Simulation summary

## ZrO2 (Pca21)
r²SCAN results
shear modulus: 107 GPa
Young's modulus: 273 GPa
measured: ZrO2 (monoclinic, P21/c): shear modulus = 96 GPa (polycrystal, 298 K); ZrO2 (phase not stated): Young's modulus = 210 GPa (ceramic, sintered)

## rhombohedral KRhSe2 (potassium rhodium selenide) (R-3m)
r²SCAN+rVV10 results
shear modulus: 34 GPa
Young's modulus: 86 GPa

## monoclinic MnRhB2 (manganese rhodium boride) (P21/c)
r²SCAN results
shear modulus: 121 GPa
Young's modulus: 310 GPa

## orthorhombic CaNdAlO4 (calcium neodymium aluminum oxide) (Pnma)
r²SCAN results
shear modulus: 56 GPa
Young's modulus: 146 GPa

## BaSrF4 (P4/mmm)
r²SCAN results
shear modulus: 30 GPa
Young's modulus: 78 GPa

## MgHg2Cd2Se5 (I-4m2)
r²SCAN+rVV10 results
shear modulus: 14 GPa
Young's modulus: 39 GPa

## tetragonal Cd14GeTe16 (P-42m)
r²SCAN+rVV10 results
shear modulus: 13 GPa
Young's modulus: 36 GPa

## Mg2Hg8SeS9 (P1)
r²SCAN+rVV10 results
shear modulus: 18 GPa
Young's modulus: 46 GPa

## monoclinic Tl2Ca2HfTa2O10 (P21/c)
r²SCAN results
shear modulus: 35 GPa
Young's modulus: 86 GPa

## monoclinic Na2Ti5O11 (sodium titanium oxide) (C2/m)
PBEsol results
shear modulus: 65 GPa
Young's modulus: 171 GPa

## orthorhombic ZrZnAsN (Pmmn)
r²SCAN results
shear modulus: 51 GPa
Young's modulus: 133 GPa

## monoclinic KHf3TaSb2S12 (P2)
r²SCAN results
shear modulus: 13 GPa
Young's modulus: 31 GPa

## cubic Y6In2O (yttrium indium oxide) (Fm-3m)
r²SCAN results
shear modulus: 32 GPa
Young's modulus: 83 GPa

## triclinic RbMo2O4 (rubidium molybdenum oxide) (P-1)
r²SCAN results
shear modulus: 41 GPa
Young's modulus: 107 GPa

## Rh2O3(II)-type indium oxide
r²SCAN+rVV10 results
shear modulus: 76 GPa
Young's modulus: 201 GPa
measured: In2O3 (phase not stated): Young's modulus = 160.03 GPa (film, 298 K, crystallised by plasma bombardment at -800 V bias, on glass, 30 nm indentation depth, nanoindentation)

## tetragonal Ba4Nb12O19 (barium niobium oxide) (I4/mmm)
r²SCAN results
shear modulus: 105 GPa
Young's modulus: 266 GPa